Calculations on n-type conduction in beta-BBO with r2SCAN+SOC yield a thermoelectric power at room temperature and a carrier density of 1e+18 cm⁻³ of -412 μV/K, a thermoelectric power at room temperature and a carrier density of 1e+19 cm⁻³ of -220 μV/K and a thermoelectric power at room temperature and a carrier density of 1e+20 cm⁻³ of -72 μV/K.

With HSE06+SOC, we obtain for holes in monoclinic indium vanadate in C2/m, monoclinic a thermoelectric power at room temperature and a carrier density of 1e+18 cm⁻³ of 657 μV/K, a thermoelectric power at room temperature and a carrier density of 1e+19 cm⁻³ of 459 μV/K, a thermoelectric power at room temperature and a carrier density of 1e+20 cm⁻³ of 263 μV/K and a thermoelectric power at room temperature and a carrier density of 1e+21 cm⁻³ of 92 μV/K.

Calculations on holes in niobium(III) oxide in R-3, rhombohedral with r2SCAN+SOC (remark: The undoped crystal's own electrons and holes change the coefficient by 10 μV/K or more up to 10¹⁸ per cm³ at 300 K, up to 10²⁰ at 600 K and up to 10²⁰ at 900 K, and the second set's often at heavier doping and lower temperature too. Those values hang on the gap, and on giving electrons and holes the same relaxation time. r2SCAN usually makes a gap too narrow. HSE06 gives these bands a gap of 0.49 eV) yield a thermoelectric power at room temperature and a carrier density of 1e+18 cm⁻³ of 323 μV/K, a thermoelectric power at room temperature and a carrier density of 1e+19 cm⁻³ of 298 μV/K, a thermoelectric power at room temperature and a carrier density of 1e+20 cm⁻³ of 126 μV/K and a thermoelectric power at room temperature and a carrier density of 1e+21 cm⁻³ of 29 μV/K.

With r2SCAN+SOC, we obtain for holes in Cd1 Hg2 S4 Zn1 in I-42m, tetragonal (remark: The undoped crystal's own electrons and holes change the coefficient by 10 μV/K or more up to 10¹⁸ per cm³ at 900 K, and the second set's often at heavier doping and lower temperature too. Those values hang on the gap, and on giving electrons and holes the same relaxation time. r2SCAN usually makes a gap too narrow. HSE06 gives these bands a gap of 1.38 eV) a thermoelectric power at room temperature and a carrier density of 1e+18 cm⁻³ of 547 μV/K, a thermoelectric power at room temperature and a carrier density of 1e+19 cm⁻³ of 352 μV/K, a thermoelectric power at room temperature and a carrier density of 1e+20 cm⁻³ of 176 μV/K and a thermoelectric power at room temperature and a carrier density of 1e+21 cm⁻³ of 65 μV/K.